DFT results

1. AlN, native N interstitial, charge +2, spin 1/2, about C1 symmetry, nucleus: N with 4 Al at 1.82 to 1.91 Å, 2.84 Å from the atom with the most spin: HSE06 principal ¹⁴N hyperfine value (smallest in size) 3.63 MHz, principal ¹⁴N hyperfine value (middle in size) 3.64 MHz, principal ¹⁴N hyperfine value (largest in size) 8.75 MHz, core-polarization part of the isotropic ¹⁴N hyperfine coupling -1.52 MHz
2. Si2N2O (space group Cmc21), Al on Si's site next to a vacancy of O, charge 0, spin 1/2, about C1 symmetry, nucleus: N with 3 Si at 1.71 to 1.74 Å, 1.71 Å from the atom with the most spin, the 3rd highest in isotropic coupling's size of 3 such: HSE06 (remark: this charge is never the stable one) principal ¹⁴N hyperfine value (smallest in size) 13.8 MHz, principal ¹⁴N hyperfine value (middle in size) 14.0 MHz, principal ¹⁴N hyperfine value (largest in size) 25.1 MHz, core-polarization part of the isotropic ¹⁴N hyperfine coupling -3.38 MHz
3. β-Si3N4, Pt substituting for Si, charge -1, spin 1/2, about C1 symmetry, nucleus: N with 2 Si at 1.71 to 1.72 Å and 1 Pt at 2.04 Å, 2.04 Å from the atom with the most spin: HSE06 principal ¹⁴N hyperfine value (smallest in size) 5.00 MHz, principal ¹⁴N hyperfine value (middle in size) 5.63 MHz, principal ¹⁴N hyperfine value (largest in size) 11.2 MHz, core-polarization part of the isotropic ¹⁴N hyperfine coupling -1.28 MHz
4. GaN, defect pair of F substituting for N and a Ga vacancy, charge 0, spin 1/2, about C1 symmetry, nucleus: N with 4 Ga at 1.94 to 1.96 Å, 2.98 Å from the atom with the most spin: HSE06 principal ¹⁴N hyperfine value (smallest in size) 2.61 MHz, principal ¹⁴N hyperfine value (middle in size) 2.62 MHz, principal ¹⁴N hyperfine value (largest in size) 8.40 MHz, core-polarization part of the isotropic ¹⁴N hyperfine coupling -1.80 MHz
5. h-BN (space group P63/mmc), defect pair of a B vacancy and a H interstitial defect, at the measured lattice, charge -1, spin 1/2, about C2v symmetry, nucleus: N with 1 H at 1.02 Å and 2 B at 1.40 Å, 2.7 Å from the atom with the most spin: HSE06 principal ¹⁴N hyperfine value (smallest in size) -5.83 MHz, principal ¹⁴N hyperfine value (middle in size) -6.55 MHz, principal ¹⁴N hyperfine value (largest in size) -6.90 MHz, core-polarization part of the isotropic ¹⁴N hyperfine coupling 0.21 MHz
6. α-Al2O3, defect pair of C substituting for O and N substituting for O, charge +1, spin 1, about C1 symmetry, nucleus: N with 1 C at 1.37 Å and 3 Al at 1.90 to 2.05 Å, part of the defect, 1.37 Å from the atom with the most spin: HSE06 (remark: the ground state is unsure) principal ¹⁴N hyperfine value (smallest in size) 1.95 MHz, principal ¹⁴N hyperfine value (middle in size) -6.75 MHz, principal ¹⁴N hyperfine value (largest in size) 14.2 MHz, core-polarization part of the isotropic ¹⁴N hyperfine coupling -9.33 MHz